Calculations on the (100) HfSr2Te4 surface (Pbam) (t_film = 8.2 Å) with DFT-PBEsol yield a conduction band minimum below the vacuum level of 3.52 eV.
With DFT-HSE06, we obtain for the (100) AlMg5Ca6 surface (Immm) (t_film = 8.2 Å) (remark: doubtful: it includes the strain energy of another functional's geometry) a surface energy σ of 0.63 J/m².
With DFT-r2SCAN, we obtain for the (110) Fe4TaHf3 surface (P4/mmm) (t_film = 8.7 Å) a calculated E_g of 0.00 eV.
Calculations on the (100) surface of Cs2IrFCl5 (I4mm) (3.6 Å film) with r²SCAN+D3(BJ) yield a surface energy σ of 0.20 J/m².